First-principles data

formula & symmetry & case & functional & remark & ionisation energy [eV] \\
\hline
triclinic C$_{10}$H$_{12}$Br$_{10}$S$_8$(001) surface & #2 & terminated by H over H and C, from the bulk band edges & DFT-HSE06 & - & 5.51 \\
orthorhombic FeGaO3 & Pna21 & (010) surface, ending in O over half a plane of O and Fe, from the bulk band edges & DFT-HSE06 & - & 8.15 \\
rhombohedral Cu$_3$VTe$_3$S(10$\bar{1}$1) surface & #160 & terminated by a half-occupied layer of Cu over Te, from the bulk band edges & DFT-HSE06 & - & 4.52 \\
C7H6CuMo2N4O7 & P-1 & (102) surface, ending in O (out of OH) over O, O, H (out of OH) and MoC3OH3, from the bulk band edges & DFT-HSE06 & - & 7.62 \\
Ca2(Se2O5)(SeO3) & P-1 & (010) surface, ending in O over O, Se and Se, from the bulk band edges & DFT-HSE06 & - & 7.27 \\
monoclinic Sr2CdWO6 & - & (001) slab, top layer O, then 2 Sr, from the bulk band edges & DFT-HSE06 & - & 5.30 \\
orthorhombic Ca$_2$TiO$_4$(110) surface & #62 & terminated by 2 O over TiO, from the bulk band edges & DFT-r2SCAN & - & 7.11 \\
KNaTeO3·3H2O(11-20) slab & No. 159 & H-terminated, with O (out of O3H), H, O (out of OH) and H beneath, from the bulk band edges & DFT-r2SCAN & - & 5.66 \\
tetragonal K$_2$NaNiF$_6$(100) surface & #139 & terminated by 2 F over K$_2$NaNiF$_2$, from the bulk band edges & DFT-HSE06 & - & 8.45 \\
monoclinic lutetium nickelate(010) surface & - & terminated by 2 O over Lu, from the bulk band edges & DFT-HSE06 & - & 6.32 \\
spinel Lu$_2$CdS$_4$(111) surface & - & terminated by a half-occupied layer of Lu over Cd, from the bulk band edges & DFT-r2SCAN & - & 4.87 \\
Ag2Al2TeS3 & C2 & (110) surface, ending in Te over Al, from the bulk band edges & DFT-r2SCAN & - & 6.04 \\
orthorhombic Ba$_6$Mg$_7$F$_{26}$(011) surface & #71 & terminated by 2 F (out of BaF$_2$) over 2 Mg, from the bulk band edges & DFT-r2SCAN & - & 8.63 \\
ErO(OH) & P21/m & (001) surface, ending in O over H, from the bulk band edges & DFT-HSE06 & 4f levels left out & 5.52 \\
CaZnO2 & Pna21 & (110) surface, ending in O over Zn, O and Ca, from the bulk band edges & DFT-r2SCAN & - & 5.02 \\
marokite (CaMn$_2$O$_4$) & - & (100)-oriented surface, terminated by Ca over O and Mn$_2$O$_3$, from the bulk band edges & r²SCAN+U & - & 3.44 \\
MgCdTe2 & Pmc21 & (110) surface, ending in MgCdTe2 over MgCdTe2, from the bulk band edges & r²SCAN+rVV10 & - & 5.91 \\
monoclinic Ag$_2$In$_2$Se$_3$S(20$\bar{1}$) surface & #5 & terminated by Ag over S, from the bulk band edges & r²SCAN+rVV10 & - & 5.74 \\
monoclinic C$_6$H$_5$Br$_3$Se(021) surface & #15 & terminated by H (out of HBr) over a half-occupied layer of C$_2$H$_2$Br$_2$, H, C, C, Br (out of HBr) and H, from the bulk band edges & DFT-HSE06 & - & 6.86 \\
triclinic K$_6$Pb$_2$O$_5$(12$\bar{2}$) surface & #2 & terminated by O over K$_6$Pb$_2$O$_4$, from the bulk band edges & DFT-HSE06 & - & 3.68 \\
Mg3WO6 & R-3 & (11-20) surface, ending in O over Mg, from the bulk band edges & DFT-HSE06 & - & 7.99 \\
orthorhombic Cu$_2$SiS$_3$(010) surface & #36 & terminated by Cu$_2$SiS$_3$ over Cu$_2$SiS$_3$, from the bulk band edges & DFT-HSE06 & - & 5.92 \\
trigonal SrIr$_2$P$_2$(10$\bar{1}$0) surface & #154 & terminated by P over IrP, from the bulk band edges & DFT-r2SCAN & - & 4.57 \\
rhombohedral RbHoSe$_2$(0001) surface & #166 & terminated by a half-occupied layer of Rb over Se, from the bulk band edges & DFT-HSE06 & The ionisation energy lies outside the usual range, so it may be wrong; 4f levels left out & 1.97 \\